Computed values

Task: estimate the r²SCAN result for Cu2O5Sr3 (Immm) (calculated at 600 K).
Answer: frequency below which heat is carried in 100 nm grains (50%) 98 cm-1 and frequency below which heat is carried in 100 nm grains (90%) 280 cm-1

Task: estimate the r²SCAN result for ordered CuIn0.5Al0.5S2 (I-42m) (calculated at 600 K).
Answer: frequency below which heat is carried in 100 nm grains (50%) 44 cm-1 and frequency below which heat is carried in 100 nm grains (90%) 81 cm-1

Task: estimate the r²SCAN result for potassium europium double molybdate (KEuMo2O8) (P-1) (calculated at 600 K).
Answer: frequency below which heat is carried in 100 nm grains (50%) 55 cm-1 and frequency below which heat is carried in 100 nm grains (90%) 669 cm-1

Q: What does r²SCAN give for Cr2N6Sr5 (C2/c) (calculated at 600 K)?
A: The frequency below which heat is carried in 100 nm grains (50%) is 72 cm-1 and the frequency below which heat is carried in 100 nm grains (90%) is 302 cm-1.

Q: What does r²SCAN give for Cl2O3SiSr2 (I4/m) (calculated at 300 K)?
A: The frequency below which heat is carried in 100 nm grains (50%) is 46 cm-1 and the frequency below which heat is carried in 100 nm grains (90%) is 177 cm-1.

Q: What does r2SCAN+rVV10 give for MgPTe3 (C2/m) (calculated at 600 K)?
A: The frequency below which heat is carried in 100 nm grains (50%) is 35 cm-1 and the frequency below which heat is carried in 100 nm grains (90%) is 69 cm-1.

Q: What does r²SCAN give for Ca6FNSn2 (Fm-3m) (calculated at 600 K)?
A: The frequency below which heat is carried in 100 nm grains (50%) is 67 cm-1 and the frequency below which heat is carried in 100 nm grains (90%) is 150 cm-1.

Task: estimate the r2SCAN+U result for F2HMn2O3P (Pnma) (calculated at 300 K).
Answer: frequency below which heat is carried in 100 nm grains (50%) 63 cm-1 and frequency below which heat is carried in 100 nm grains (90%) 193 cm-1